Simulation summary

compound & symmetry & functional & result \\
\hline
monoclinic Rb₄CuAuP₂ & C2/m, #12 & r2SCAN+rVV10 & mean Rb Bader volume 27.8 Å³; mean Cu Bader volume 22.0 Å³; mean Au Bader volume 31.6 Å³; mean P Bader volume 34.1 Å³ \\
monoclinic Na₃CoF₆ & P2₁/c, #14 & r2SCAN+U & heat of formation -2.71 eV per atom \\
C9H6BrClO & P21/c & r2SCAN+rVV10 & ΔE_hull 219 meV per atom; E_coh 5.06 eV per atom; density ρ 1.95 g/cm3 \\
hexagonal Y₃Mg₃IrCuAg & P-6, #174 & r²SCAN & main component Vzz of the EFG tensor at Cu 0.75 ×10²¹ V/m²; EFG asymmetry parameter η at the Cu site 0.00; modulus of the copper nuclear quadrupole coupling e²Qq/h 3.96 MHz; highest zero-field quadrupole resonance frequency of the Cu nuclei 1.98 MHz; main component Vzz of the EFG tensor at Ag 4.85 ×10²¹ V/m²; EFG asymmetry parameter η at the Ag site 0.00 \\
triclinic C₁₀H₂₈N₃₂O₈ & P-1, #2 & r2SCAN+rVV10 shifted to the HSE06 gap & refractive index in the long-wavelength limit 1.78; optical permittivity ε_opt 3.17; refractive index at 589 nm 1.83; optical birefringence (λ → ∞) 0.452; birefringence at 589 nm 0.514; Abbe number (νd) 20 \\
triclinic C₄H₉N₉O₅ & P-1, #2 & r2SCAN+rVV10 & electron m* (∥ a) 12 m_e \\
monoclinic K₄PuF₁₀ & C2/m, #12 & r2SCAN+U & Pu-site μ_spin magnitude (incl. SOC) 2.63 μ_B \\
monoclinic Ag₅Br₅F₂ & C2/m, #12 & r²SCAN & Ag 4d electron count per atom (filled states) 9.8; band center ε_4d − EF of occupied Ag states -2.63 eV; Br 4p electron count per atom (filled states) 5.4; band center ε_4p − EF of occupied Br states -2.86 eV; F 2p electron count per atom (filled states) 5.7; band center ε_2p − EF of occupied F states -3.39 eV \\